Computed values

compound; case; method; remark; bulk-to-segregation-site energy difference for the solute, substitutional in bulk NiSi2 as reference (negative = exothermic segregation) [eV]
Al on a Si site at the Σ5 (210)[001] symmetric tilt grain boundary of CaF2-type NiSi2; on a Si site at a distance of 2.4 Å from the grain boundary plane, 1 solute atom per 1.30 nm² of boundary; r2SCAN meta-GGA; not checked against measurements; 0.10